Calculated properties

crystal, space group, system, method, remark, energy cost of the most favourable interchange of two atoms of different species [eV]
Cu2 Se3 Si1, Cc, elements: metals, r²SCAN, -, 1.73
CrTaO4, I41md, elements: metals, r2SCAN+U, -, 0.20
HfAuIn, P63mc, -, r²SCAN, -, 1.02
Heusler Ru2HfSn, Fm-3m, elements: metals, r²SCAN, -, 1.38
Ca2PtSi, Cmcm, elements: metals, r²SCAN, -, 0.92
Co11 Fe8 Ge4, P-42m, elements: metals, r²SCAN, -, 0.40
Mg1 N1 Zr2, R-3m, -, r²SCAN, -, 1.60
CaCo2Si2, I4/mmm, elements: metals, r²SCAN, -, 2.89
YSi2, Cmcm, elements: metals, r²SCAN, -, 1.09
Al9 Ir3 Sc2, C2/c, elements: metals, r²SCAN, -, 2.26
K1 Nb1 Te2, P6_3/mmc, elements: metals, r2SCAN+rVV10, -, 4.54
B4 Mn3, Immm, elements: metals, r²SCAN, another defect is cheaper, 5.63
Y1 Zn3, Pnma, elements: metals, r²SCAN, -, 2.02
SrMgRuSi2, P4/nmm, elements: metals, GGA-PBEsol, -, 1.16
Zr2Si, I4/mcm, elements: metals, r²SCAN, -, 4.31
BaAu2Sb2, P21/m, -, r2SCAN+rVV10, -, 1.22